Computed values

With r2SCAN-D4//ωB97X-D3(BJ), we obtain for the reactant complex of the gas-phase abstraction Pt(MeCp)(CH3)3 + NH2 → Pt(cyclo[C(CH2)CHCHCHCH])(CH3)3 + NH3 (doublet) (remark: not checked against measurements) a 298 K enthalpy referenced to the isolated reactants of -10.2 kJ mol⁻¹. Calculations on the product complex of the gas-phase reaction SiCl(CH3)3 + Si(OH)3(Si(OH)3) → Si(CH3)3(Si(OH)3) + SiCl(OH)3 (singlet; second reactant: a molecular model of an oxygen vacancy, which is an Si-Si bond; surface modeled: silica) with PBE0-D3(BJ)//ωB97X-D3(BJ) (remark: not checked against measurements) yield a 298 K enthalpy referenced to the isolated reactants of -43.8 kJ mol⁻¹. With r2SCAN-D4//ωB97X-D3(BJ), we obtain for the entrance-channel complex of the gas-phase AlH(CH₃)₂ + NH₂ → AlH(CH₂)(CH₃) + NH₃ abstraction (doublet) (remark: not checked against measurements) a 298 K enthalpy referenced to the isolated reactants of -148.2 kJ mol⁻¹. With PW6B95-D3(BJ)//ωB97X-D3(BJ), we obtain for the product complex of the gas-phase ligand exchange SnCl4 + AlH(CH3)2 → SnHCl3 + Al(CH3)2Cl (singlet) (remark: not checked against measurements) a 298 K enthalpy referenced to the isolated reactants of -150.7 kJ mol⁻¹.